First-principles data

crystal, symmetry, case, theory, remark, result
Ga7N2P5, I-4m2, "substitutional cadmium on the gallium site (site 4 of 4), 14.3% Cd", r²SCAN+rVV10, doubtful, net spin moment of the cell 0.209 μB; largest spin moment on one atom 0.121 μB
gallium antimonide, -, "substitutional manganese on the gallium site, 1 in 16", r²SCAN+rVV10, doubtful, net spin moment of the cell 4 μB
Li3NpO4, Fmmm, "Ag substituting for Li (site 1 of 3), 1 in 12", DFT (PBEsol), -, net spin moment of the cell 8 μB; largest spin moment on one atom 1.740 μB
YAlGeO5, Pbam, "Bi substituting for Ge, 1 in 4", r2SCAN meta-GGA, doubtful, net spin moment of the cell 0.500 μB; largest spin moment on one atom 0.105 μB
Sr4P2ClBr, P2/m, "substitutional potassium on the strontium site (next to 1 Br, 2 Cl and 3 P), 1 in 16", BLYP, -, net spin moment of the cell 0.999 μB; largest spin moment on one atom 0.268 μB
Sn3HfO8, Immm, "neutral tin vacancy defect (site 2 of 2), 24-atom cell", MS0, -, net spin moment of the cell 4 μB; largest spin moment on one atom 0.858 μB
TlRbS, C2/m, "neutral thallium-on-sulfur antisite, 36-atom cell", vdW-DF-cx, -, net spin moment of the cell 1.002 μB; largest spin moment on one atom 0.291 μB
V2Sc2O7, C2/m, "substitutional titanium on the scandium site, 1 in 6", DFT (PBEsol), -, net spin moment of the cell 7 μB; largest spin moment on one atom 0.895 μB
Ga6In2P7As, Cm, "neutral phosphorus-on-gallium antisite (site 4 of 4), 32-atom cell", DFT-LDA, -, net spin moment of the cell 0.001 μB; largest spin moment on one atom 0.000 μB
CaC2N2S2, C2/c, "substitutional yttrium on the calcium site, 12.5% Y", DFT (PBEsol), doubtful, net spin moment of the cell 0.250 μB; largest spin moment on one atom 0.038 μB
TlLa2NaTe4, P2/m, "substitutional cobalt on the thallium site, 1 in 4", DFT (PBEsol), -, net spin moment of the cell 2 μB; largest spin moment on one atom 1.643 μB
clinopyroxene magnesium metagermanate, C2/c, "substitutional boron on the germanium site, 12.5% B", MS0, -, net spin moment of the cell 1 μB; largest spin moment on one atom 0.687 μB
Ba2FeTaO6, P4/mmm, "neutral Ba interstitial, 30-atom cell", HSEsol, not the ground state, net spin moment of the cell 13.67 μB; largest spin moment on one atom 4.000 μB
PtZrS3Te, P3m1, "substitutional vanadium on the platinum site, 1 in 4", mTASK, -, net spin moment of the cell 0.999 μB; largest spin moment on one atom 1.918 μB
Ga4In2P5As, P3m1, "substitutional cadmium on the gallium site (site 2 of 4), 1 in 16", DFT-LDA, doubtful, net spin moment of the cell 0.000 μB; largest spin moment on one atom 0.000 μB
RuYKH6, F-43m, "neutral yttrium-on-ruthenium antisite, 72-atom cell", r2SCAN meta-GGA, -, net spin moment of the cell 1 μB
Li2BF5, I4_1/amd, "neutral boron vacancy defect, 32-atom cell", r²SCAN-L, "doubtful: the cell, or its vacuum, may be too small for this result", net spin moment of the cell 1 μB; largest spin moment on one atom 0.229 μB
D03 triiron aluminide, -, "substitutional antimony on the aluminum site, 1 in 8", r2SCAN meta-GGA, doubtful, net spin moment of the cell 58.84 μB
FeZrBr6, C2/m, "S substituting for Br (site 2 of 2), 1 in 24", TASK, -, net spin moment of the cell 1 μB
BiRhF6, R-3, "Pt substituting for Rh, 1 in 4", r²SCAN+rVV10, -, net spin moment of the cell 1 μB; largest spin moment on one atom 0.612 μB
NiCo5Se8, I-4m2, "neutral nickel-on-selenium antisite (next to 4 Co), 28-atom cell", r2SCAN meta-GGA, "doubtful: the cells may be in different spin or electronic states, so their differences needn't come from the stated change", net spin moment of the cell 2.916 μB
Al3B3As4Sb2, P3m1, "substitutional zinc on the aluminum site (site 3 of 3), 16.7% Zn", vdW-DF2, doubtful, net spin moment of the cell 0.157 μB; largest spin moment on one atom 0.028 μB
NiBa3N2O, P4/mmm, "substitutional sulfur on the nitrogen site, 1 in 8", v2-sregTM, -, net spin moment of the cell 6.958 μB; largest spin moment on one atom 0.987 μB
Eu2PI, R-3m, "neutral Eu vacancy, 28-atom cell", HSE06 hybrid DFT, -, net spin moment of the cell 89 μB; largest spin moment on one atom 6.906 μB
Al2GaIn3N6, R3, "neutral indium vacancy defect, 24-atom cell", DFT (PBEsol), -, net spin moment of the cell 3 μB; largest spin moment on one atom 0.578 μB
HfZnN2, I-42d, "neutral zinc-on-hafnium antisite, 32-atom cell", r2SCAN meta-GGA, -, net spin moment of the cell 2 μB; largest spin moment on one atom 0.289 μB
LiRbBr2, Immm, "neutral lithium vacancy defect, 40-atom cell", r²SCAN+D4, -, net spin moment of the cell 1 μB; largest spin moment on one atom 0.358 μB
V2PdTe6, -, "substitutional tungsten on the vanadium site in a sheet, 1 in 6", HSE06 hybrid DFT, -, net spin moment of the cell 0.000 μB; largest spin moment on one atom 0.017 μB
C40 chromium disilicide, -, "substitutional cadmium on the silicon site, 4.17% Cd", mBJ, "doubtful: the moment doesn't fit the electron count, so bands are partly filled on this k-mesh", net spin moment of the cell 1.493 μB; largest spin moment on one atom 0.558 μB
PbBaCl4, P4/mmm, "neutral chlorine vacancy defect, 24-atom cell", mBJ, -, net spin moment of the cell 1 μB; largest spin moment on one atom 0.217 μB
Cr3KS5, C2/m, "neutral chromium vacancy defect (site 4 of 4), 36-atom cell", optB88-vdW, not the ground state, net spin moment of the cell 30 μB; largest spin moment on one atom 2.873 μB
NaSr2TlCl6, R3, "Sc substituting for Sr (site 2 of 2), 1 in 8", DFT (PBEsol), -, net spin moment of the cell 1 μB; largest spin moment on one atom 0.621 μB